LDA predicts that Rb₂CaZn₂Se₂S₂ (space group Cm, #8) has a formation energy of -1.30 eV/atom.
HSE03 predicts that the (010) surface of NaGaO2 (space group Pna21) (3.6 Å film) has an electron affinity of 2.72 eV.